Computed values

crystal  symmetry  theory  enthalpy of formation [eV atom⁻¹]
molybdenum ferrite  I4_1/a  r2SCAN+U  -1.60